Calculated properties

RhH(PF3)3 adsorbed on Al/Rh-terminated RhAl(110); rev-vdW-DF2 (remark: some starts fell apart, so it may be short-lived); shortest Rh–Al bond length between adsorbate and surface: 2.56 Å; shortest bond between an Rh atom of the adsorbate and an Rh atom of the surface: 2.90 Å; shortest P–Rh bond length between adsorbate and surface: 2.48 Å; shortest H–Rh bond length between adsorbate and surface: 1.73 Å; r_max(Rh–P), adsorbate-internal bonds: 2.31 Å; r_max(F–P), adsorbate-internal bonds: 1.63 Å